Computed values

## monoclinic Mn2CoBi3S6 (C2/m)
HISS results
remark: doubtful
energy of mixing ΔE_mix (reference states: MnBiS2 and CoBiS2, both in space group R-3m): 12.78 meV/atom